1. Pd3Te [No. 82], (110) face, 14.4 Å film: r2SCAN+SOC density of states within about 0.2 eV of the Fermi energy 0.412 states/eV per atom
2. Co2B2O5 (cobalt pyroborate) [No. 2], N-on-O substitution (site 5 of 5), 1 in 20: HSE calculated largest energy gap near the Fermi level 2.591 eV, calculated energy gap between occupied and unoccupied states 2.591 eV, net spin magnetic moment per cell 25 μB, max. atomic spin moment ms 2.824 μB